According to DFT (r2SCAN), FeNiAs2 (space group P21/m) has a formation energy per atom of -0.18 eV per atom. At the DFT (r2SCAN) level, orthorhombic Li$_{2}$CoH$_{7}$ (space group Fmm2) shows a formation energy per atom of -0.21 eV per atom. According to DFT (PBE), hexagonal NaAu$_{3}$Zn$_{2}$ (space group P6/mmm) has a formation energy per atom of -0.26 eV per atom. At the DFT (r2SCAN) level, orthorhombic CrS$_{3}$ (space group Pnnm) shows a formation energy per atom of -0.61 eV per atom. According to r2SCAN+U+rVV10, KMnO2 (potassium manganese oxide) (space group Pmn21, No. 31) has a formation energy per atom of -1.97 eV per atom. At the DFT (r2SCAN) level, orthorhombic NaPdIn (space group Cmcm) shows a formation energy per atom of -0.36 eV per atom. According to DFT (PBEsol), orthorhombic CsPbBr$_{2}$Cl (space group Pnma) has a formation energy per atom of -1.38 eV per atom. According to DFT (PBE), K2TiBr6 (space group P21/c) has a formation energy per atom of -1.48 eV per atom. In experiments on K2TiBr6 (phase not stated), the formation enthalpy is -1493 kJ/mol. According to DFT (PBE), monoclinic KI$_{3}$ (space group C2/m) has a formation energy per atom of -0.74 eV per atom. In the lab, KI3 (phase not stated) shows a formation enthalpy of -0.85 eV/atom (298 K). At the DFT (PBE) level, Pd5Ga3 (space group Pbam) shows a formation energy per atom of -0.62 eV per atom. According to DFT (r2SCAN), MnFe3VO8 (space group Cm) has a formation energy per atom of -1.86 eV per atom. According to DFT (r2SCAN), monoclinic ZnMn$_{3}$CrS$_{5}$ (space group C2) has a formation energy per atom of -0.97 eV per atom. At the DFT (PBEsol) level, CeThN3 (space group P21/c) shows a formation energy per atom of -1.45 eV per atom. According to r2SCAN+D4, (S3Br3)(AsF6) (space group P1) has a formation energy per atom of -1.27 eV per atom. According to DFT (PBE), rhombohedral Li$_{14}$Si$_{5}$ (space group R$\bar{3}$m) has a formation energy per atom of -0.24 eV per atom. According to r2SCAN+U, orthorhombic K$_{2}$MnVO$_{5}$ (space group Ima2) has a formation energy per atom of -2.12 eV per atom. According to r2SCAN+rVV10, tetragonal Zn$_{2}$GaPN$_{4}$ (space group I$\bar{4}$) has a formation energy per atom of -0.65 eV per atom. According to r2SCAN+rVV10, tetragonal MgAs$_{2}$ (space group I4$_{1}$22) has a formation energy per atom of -0.41 eV per atom. At the DFT (r2SCAN) level, PdSn (space group Pnma) shows a formation energy per atom of -0.51 eV per atom. At the DFT (r2SCAN) level, rhombohedral Ba$_{3}$Ti$_{4}$F$_{18}$ (space group R3) shows a formation energy per atom of -3.85 eV per atom. At the DFT (r2SCAN) level, orthorhombic ScCuPb (space group Pnma) shows a formation energy per atom of -0.33 eV per atom. According to DFT (r2SCAN), hexagonal Ni$_{2}$CoSe$_{3}$ (space group P6$_{3}$/mcm) has a formation energy per atom of -0.29 eV per atom. At the DFT (r2SCAN) level, hexagonal LaPtP (space group P$\bar{6}$m2) shows a formation energy per atom of -1.55 eV per atom. At the r2SCAN+U level, orthorhombic SrMn$_{2}$O$_{5}$ (space group Cmmm) shows a formation energy per atom of -2.14 eV per atom. At the r2SCAN+U level, Co2F7 (space group Cmcm) shows a formation energy per atom of -1.85 eV per atom. At the r2SCAN+rVV10 level, orthorhombic KPO$_{2}$F$_{2}$ (space group Pnma) shows a formation energy per atom of -2.74 eV per atom. At the rev-vdW-DF2 level, CsTlCl3 (space group Fm-3m) shows a formation energy per atom of -1.47 eV per atom. At the r2SCAN+rVV10 level, orthorhombic NiMn$_{2}$P$_{3}$O$_{9}$F$_{3}$ (space group P2$_{1}$2$_{1}$2$_{1}$) shows a formation energy per atom of -2.35 eV per atom. According to DFT (r2SCAN), Sc4NiAs (space group P21/m) has a formation energy per atom of -0.70 eV per atom. According to r2SCAN+rVV10, monoclinic ZrO$_{2}$ has a formation energy per atom of -3.80 eV per atom. Measurements on ZrO2 (P21/c) find a formation enthalpy of -261.5 kcal/mol (monoclinic, 298 K). According to DFT (r2SCAN), triclinic Cs$_{2}$P$_{4}$O$_{11}$ (space group P1) has a formation energy per atom of -2.33 eV per atom. According to r2SCAN+U, monoclinic Sr$_{8}$Ni$_{8}$O$_{23}$ (space group Pm) has a formation energy per atom of -1.87 eV per atom.